DFT results

Calculations on Ba3PaTi2O9 in P-3m1, trigonal with DFT (r2SCAN) yield an electrons per atom (filled shells, Ba 5p) of 5.9, a band centre from the Fermi level (filled shells, Ba 5p) of -13.73 eV, an electrons per atom (filled shells, Pa 6d) of 1.7, a band centre from the Fermi level (filled shells, Pa 6d) of -5.91 eV, an electrons per atom (filled shells, Pa 5f) of 1.6 and a band centre from the Fermi level (filled shells, Pa 5f) of -4.83 eV. Calculations on NaTl3In2Cl6 in C2/m, monoclinic with r2SCAN+rVV10 yield an electrons per atom (filled shells, Cl 3p) of 5.5 and a band centre from the valence band top (filled shells, Cl 3p) of -2.87 eV.